Simulation summary

When single Hf atom on suspended single-layer 1T-ZrS2 with one V_S in the top face is calculated with rev-vdW-DF2 on r²SCAN+rVV10 geometries (remark: the same calculation in r2SCAN+rVV10 missed its lab check; may not be converged), the ETS (through-sheet penetration, free atom = 0) is -4.00 eV and the transition-state energy of through-layer migration, adatom on the pristine layer as reference is 1.61 eV.

We ran RPBE on r²SCAN+rVV10 geometries on one Sb atom on free-standing nanoporous graphene with a F-terminated one-ring pore (6 C atoms removed, 6 rim atoms each bonded to one F) (remark: the same calculation in r2SCAN+rVV10 missed its lab check; the highest hop lies on one face, not in the crossing) and found that its ETS (through-sheet penetration, free atom = 0) is 1.91 eV and its transition-state energy of through-layer migration, adatom on the pristine layer as reference is 1.82 eV.